Computed values

Q: What does PBEsol give for neutral H in an interstitial position (H_i) in intermetallic TaNb2Mo5 in I4/mmm, #139 (32 atoms per supercell)?
A: The electronic density of states near the Fermi level (within about 0.4 eV) is 0.533 states/eV per atom.

Q: What does HSE06 give for a neutral Pd vacancy defect (Vac_Pd) (site 2 of 4) in intermetallic Ca2ZrPd9 in P4/mmm, #123 (24 atoms per supercell)?
A: The electronic density of states near the Fermi level (within about 0.4 eV) is 0.280 states/eV per atom.

Q: What does HSE06 give for intermetallic Mg2YAg in Imm2, #44?
A: The electronic density of states near the Fermi level (within about 0.4 eV) is 0.485 states/eV per atom.

Q: What does BLYP give for Sr8Mg4In12Al15Cd in I-4m2?
A: The electronic density of states near the Fermi level (within about 0.4 eV) is 0.290 states/eV per atom.

Task: estimate the WC result for the rubidium niobium iodide Rb2NbI6 in Fm-3m, #225.
Answer: electronic density of states near the Fermi level (within about 0.4 eV) 0.711 states/eV per atom

Task: estimate the TM result for intermetallic FePtPd2Ni4 in Pmmm, #47.
Answer: electronic density of states near the Fermi level (within about 0.4 eV) 1.071 states/eV per atom, spin polarization ratio near the Fermi energy -49.37 % and largest atomic spin magnetic moment 3.041 μB

Q: What does r2SCAN give for Zn incorporated on the Au sublattice (Zn_Au) in intermetallic Nb3Au2 in I4/mmm, #139 (1 in every 10 substituted)?
A: The electronic density of states near the Fermi level (within about 0.4 eV) is 0.589 states/eV per atom.

Q: What does HSE06 give for Ga incorporated on the In sublattice (Ga_In) (site 2 of 3) in intermetallic Ba2AgZn3In4 in C222, #21 (1 in every 12 substituted)?
A: The electronic density of states near the Fermi level (within about 0.4 eV) is 0.459 states/eV per atom.